Calculations on Ag3 Bi1 K1 Rb2 Sb1 (space group R3m) with PET-OMat-S (machine-learned potential) yield a volume of 35.4 A^3/atom.
With PBEsol+DMFT, we obtain for intermetallic MnCo₇ (space group Fm3̄m) (+2% (001) biaxial strain) a largest lasting magnetic moment of any d shell in the paramagnetic regime of 2.346 μB and an instantaneous d-shell moment (maximum over sites) of 2.907 μB.
Calculations on the lithium silver lead selenide LiAgPbSe₂ (space group P2/c) with HSE06 yield a calculated bandgap of 1.20 eV.
Calculations on intermetallic Zr₄NbGa₃ (space group I4/mmm) with r²SCAN yield an E_f of -0.47 eV/atom.
Calculations on MnCo2Pt9 (space group P4/mmm) with optB88-vdW yield a magnetic moment per atom of 0.80 μB/atom.
With r²SCAN, we obtain for Al1 Au1 Cu1 In1 Te4 (space group I4̄) (+1.6% (110) biaxial strain) a volume of 30.7 A^3/atom.
Calculations on Fe2IrB3 (space group R32) with r²SCAN yield an E_f of -0.04 eV/atom.
With GGA-PBEsol, we obtain for Ge1 N4 O2 Sn1 Ti8 (space group Imm2) (-2.4% (001) biaxial strain) a volume of 11.1 A^3/atom.
Calculations on the tungsten iron boride W₂FeB₂ (space group P4/mbm) with GGA-PBEsol yield a volume of 10.3 A^3/atom.
Calculations on the zirconium platinum germanide Zr₄Pt₇Ge₆ (space group Im3̄m) (under 10 GPa pressure) with r²SCAN yield a volume of 16.1 A^3/atom.
With LDA, we obtain for Ga1 In1 S1 Te1 (space group Cm) (Cm ordered phase, 50% dissimilar pairs) (remark: doubtful: it includes the strain energy of another functional's geometry) a total energy minus that of the Pm configuration in which 100% of pairs are unlike of 28.35 meV/atom.
With r2SCAN+rVV10, we obtain for the lanthanum gold silicide LaAu₆Si₂ (space group P4/mmm) (-1.6% (001) biaxial strain) (remark: doubtful) a strain energy of 0.642 meV/atom.
Calculations on Al3 As4 In3 P2 (space group P3m1) (+1.5% (0001) biaxial strain) with GGA-PBEsol yield an electron effective mass m* of 0.05 m_e.
Calculations on B1 Ga2 In1 Sb4 (space group R3m) (under 4 GPa pressure) with HISS yield a volume of 25.5 A^3/atom.
With PBE+U, we obtain for Sn2NiF6 (space group Cmce) an E_f of -2.40 eV/atom.
With r²SCAN, we obtain for the platinum palladium nickel germanide PtPd₂NiGe₄ (space group Pm) (+3% [001] uniaxial strain) a density of states N(E) averaged over approximately E_F ± 0.2 eV of 0.311 states/eV per atom, a strain energy of 5.238 meV/atom and a uniaxial stress σ (positive in tension) of 3.619 GPa.